Computed values

Within B3LYP-D4/C-PCM, the first intermediate in the aqueous cleavage of the Si-N bond of Si(NH2)F2-N(SiH3)2 (a cluster model of silicon nitride) by F⁻ with NH4⁺ (3 further explicit waters, etchant at 1 mol/L, its parts already together, associative path; at this point: adduct) is found to have an interatomic distance r(Si-N) for the bond to the departing group of 1.751 Å.

Within B3LYP-D4/C-PCM, the third intermediate in the aqueous cleavage of the Si-N bond of SiF3-N(SiH3)2 (a cluster model of silicon nitride) by HF2⁻ (4 further explicit waters, etchant at 1 mol/L, associative path; at this point: adduct) is found to have an interatomic distance r(Si-N) for the bond to the departing group of 2.002 Å.